Computed values

rhombohedral B2 N1 P1(11-20) slab (space group No. 160), 7.2 Å thick layer; GGA-PBEsol (remark: doubtful: it includes the strain energy of another functional's geometry); surface energy per unit area: 0.7 J m-2
wurtzite aluminium nitride(10-10) slab, 5.4 Å thick layer; PET-MAD-S 1.6 (machine-learned potential); surface energy per unit area: 2.2 J m-2